LuCmSe3 in Cmcm, No. 63 by r²SCAN+rVV10 => sizes of spin moments (with spin-orbit coupling, Cm) 6.59 μB
HfTiBi4 in I422 by r²SCAN+rVV10 => states at Fermi level with spin-orbit coupling 0.53 per eV per atom
MgHfRh2Ga2 in P-3m1, No. 164 by DFT-r2SCAN => interband ε2 (3 eV) 12, interband ε2 (5 eV) 7.3
CsSrPS4 in P2_1/m, No. 11 by r²SCAN+rVV10 => hole mass (along b) 0.56 m_e, hole mass (along a) 4.5 m_e